| Crystal | System | Functional | Remark | Mean Born effective charge of Al [e] | Mean Born effective charge of Zr [e] | Mean Born effective charge of V [e] | Mean Born effective charge of O [e] |
|---|---|---|---|---|---|---|---|
| polar orthorhombic ZrO2 (space group Pca2_1) with 9.38% of the cations replaced by Al and 9.38% by V | fully relaxed, single Zr26Al3V3O64 SQS | r²SCAN+rVV10 | the polar phase is strongly distorted | 3.38 | 5.42 | 5.52 | -2.62 |